DFT (r2SCAN) predicts that a Zn atom (bonded to 5 O; to 4 O without the defect; 3.31 Å from the defect) at interstitial H (charge -1; as a hydroxyl; nearest metals Zn at 2.5 Å, Zn at 2.6 Å, Zn at 2.6 Å, Zn at 2.7 Å and In at 2.7 Å) in amorphous In-Zn mixed oxide with a molar In-to-Zn ratio of 1:5 (remark: such values missed their lab check; a learned potential made the glass; it may ionize in a larger cell; metals trap two of the electrons, and in HSE06 such forms are almost never as stable as charge +1; includes a lasting rearrangement of the glass) has a quadrupole coupling C_Q of ⁶⁷Zn of -18.0 MHz and a field-gradient asymmetry η of 0.42.
LAK on r2SCAN geometries predicts that a Zn atom (bonded to 4 O; 3.31 Å from the defect) at an O vacancy holding one H (charge -1; as H on metal; the missing O was bonded to 1 Ga and 3 Zn; nearest metals Ga at 1.7 Å, Zn at 1.8 Å, Zn at 2.3 Å, Zn at 2.6 Å and Zn at 3.1 Å) in amorphous Ga-Zn mixed oxide with a molar Ga-to-Zn ratio of 1:5 (remark: such values missed their lab check; a learned potential made the glass; it may ionize in a larger cell; metals trap two of the electrons, and in HSE06 such forms are almost never as stable as charge +1) has a quadrupole coupling C_Q of ⁶⁷Zn of 15.1 MHz.
DFT (r2SCAN) gives a Zn atom (bonded to 4 O; 3.87 Å from the defect) at an O vacancy (charge +2; the missing O was bonded to 4 Zn; nearest metals Zn at 2.4 Å, Zn at 2.5 Å, Zn at 2.7 Å, Zn at 2.8 Å and Zn at 3.2 Å) in amorphous Ga-Zn mixed oxide with a molar Ga-to-Zn ratio of 1:2 (remark: such values missed their lab check; a learned potential made the glass) a quadrupole coupling C_Q of ⁶⁷Zn of 31.5 MHz and a field-gradient asymmetry η of 0.60.
HSE06 on r2SCAN geometries predicts that a Zn atom (bonded to 4 O; 3.72 Å from the defect) at an O vacancy holding two H (charge 0; as two H on metals; the missing O was bonded to 1 In and 3 Zn; nearest metals Zn at 1.9 Å, Zn at 2.0 Å, In at 2.1 Å, Zn at 2.7 Å and Zn at 2.9 Å) in amorphous In-Zn mixed oxide with a molar In-to-Zn ratio of 1:2 (remark: such values missed their lab check; a learned potential made the glass) has a quadrupole coupling C_Q of ⁶⁷Zn of 35.4 MHz.